formula, space group, system, method, remark, result
Cu1 In1 Si1 Te4, "I-4, No. 82", -, MACE-MPA-0 (machine-learned potential), -, atomic volume 32.3 A^3/atom
AgCu2AsSe4, I-42m, -, SevenNet-l3i5 (machine-learned potential), -, Voigt–Reuss–Hill shear modulus 11.98 GPa; modulus of elasticity (Hill average) 33.39 GPa; elastic stiffness constant C11 65.07 GPa; elastic stiffness constant C12 49.97 GPa; elastic stiffness constant C13 45.91 GPa; elastic stiffness constant C33 58.84 GPa
ordered Ba1.5Sr0.5GeO3, "P-3m1, No. 164", +2% biaxial strain in the (10-10) plane, rMS-RPBEl, doubtful, electron effective mass 0.97 m_0
Ba2PtNi3, R-3m, -, MACE-MPA-0 (machine-learned potential), -, incompressibility 70 GPa
Ag2 Si2 Zn1, "C2/m, No. 12", -, revTPSS, -, calculated E_gap 0.00 eV
Ga1 O2 Sb1 Se1, "P4mm, No. 99", -, GGA-PBEsol, -, incompressibility 105 GPa
Nb1 Rh2, "I4/mmm, No. 139", -, r2SCAN+rVV10, doubtful: it includes the strain energy of another functional's geometry, ΔEf -0.31 eV atom⁻¹
Au4Ni, I4/mmm, -, PET-OMat-S (machine-learned potential), -, elastic stiffness constant C44 33.70 GPa; Hill-averaged Poisson ratio 0.429; longitudinal wave velocity of the polycrystalline aggregate 3.181 km s⁻¹; transverse elastic wave velocity in the polycrystal 1.119 km s⁻¹; θD from elastic constants 148.9 K
Mg3CdSn2O6, P4mm, -, HSEsol, -, calculated E_gap 0.89 eV
Br1 Ca1 O6 Rh1, "P312, No. 149", -, B1WC, -, calculated E_gap 2.41 eV
Hf3 S4 Se4 W1, "R3m, No. 160", -, GGA-PBEsol, -, atomic volume 21.9 A^3/atom
In1 Sb1 Se2, "P4/mmm, No. 123", -, PET-OMat-S (machine-learned potential), -, atomic volume 26.7 A^3/atom